Calculated properties

H-containing As vacancy near the interface of Al₂O₃ on an Ga-terminated GaAs(001) surface, 1.7 Å into the GaAs from interface 1, its upper cation-terminated (001) face against Al₂O₃
functional: r²SCAN
remark: one site in one model; one charge is only metastable; the passivant doesn't stay bonded at the defect; includes a wider rearrangement of the stack; its depth differs with its charge; the same calculation in HSE06 missed its lab check
Fermi level position above the GaAs VBM where the stable charge state changes between +4 and +2: -0.72 eV
Fermi level position above the GaAs VBM where the stable charge state changes between +3 and +2: -1.53 eV
Fermi level position above the GaAs VBM where the stable charge state changes between 0 and -1: 1.86 eV

As-on-Ga substitution close to the HfO₂/GaAs(110) heterointerface, distance into GaAs from interface 2 of 1.1 Å, interface 2 being the lower (110) face of GaAs against HfO₂, neighbours 3 As + 1 O
functional: HISS
remark: one site in one model; a metastable level in HSE06; includes a wider rearrangement of the stack; the defect moves or rebonds away from this site; not converged with the cell's size; the same calculation in HSE06 missed its lab check
Fermi level position above the GaAs VBM where the stable charge state changes between -1 and -2: 0.85 eV

P vacancy (V_P) near the heterojunction of pseudomorphic In₀.₅Ga₀.₅P with GaAs(001), at a depth of 0.7 Å in the In₀.₅Ga₀.₅P from interface 1, with 3 Ga + 1 In as nearest neighbors
functional: r²SCAN
remark: one site in one model; one charge is only metastable; includes a wider rearrangement of the stack; not converged with the cell's size; the same calculation in HSE06 missed its lab check
Fermi level position above the GaAs VBM where the stable charge state changes between -1 and -3: 0.99 eV
Fermi level position above the GaAs VBM where the stable charge state changes between -2 and -3: 1.00 eV

H interstitial near the interface of pseudomorphic Al₀.₂₅Ga₀.₇₅As with GaAs(001), 2.8 Å into the Al0.25Ga0.75As from interface 1, bonded to 1 As + 1 Ga at charge +1, bonded to 1 Al at charge -1
functional: r²SCAN
remark: one site in one model; one charge is only metastable; its depth differs with its charge; the same calculation in HSE06 missed its lab check
Fermi level position above the GaAs VBM where the stable charge state changes between +1 and 0: 0.93 eV